Computed values

According to LAK on r2SCAN geometries, an In atom (bonded to 6 O; 3.45 Å from the defect) at an O vacancy (charge +2; the missing O was bonded to 1 In, 1 Ga and 2 Zn; nearest metals Ga at 2.3 Å, Zn at 2.3 Å, Zn at 2.5 Å, In at 2.6 Å and Zn at 3.1 Å) in amorphous In-Ga-Zn oxide (In:Ga:Zn = 3:2:1) (remark: such values missed their lab check, which had only other elements; a learned potential made the glass) has a ¹¹⁵In NQCC (C_Q) of 166 MHz.
At the HSE06 on r2SCAN geometries level, an In atom (bonded to 6 O; 3.46 Å from the defect) at interstitial H (charge -1; as H on metal; nearest metals In at 1.7 Å, In at 2.5 Å, In at 3.1 Å, In at 3.3 Å and In at 3.4 Å) in indium zinc oxide (amorphous, 5 In per 1 Zn) (remark: such values missed their lab check, which had only other elements; a learned potential made the glass; usually not the lowest form at this charge; includes a lasting rearrangement of the glass) shows a ¹¹⁵In NQCC (C_Q) of 267 MHz.